With r2SCAN meta-GGA, we obtain for a neutral O vacancy in La2IrO6 (space group P212121) a change in net magnetic moment per vacancy of 2 Bohr magnetons.

With r2SCAN meta-GGA, we obtain for the neutral V_Y defect in X2 phase yttrium oxyorthosilicate a change in net magnetic moment per vacancy of 1 Bohr magnetons.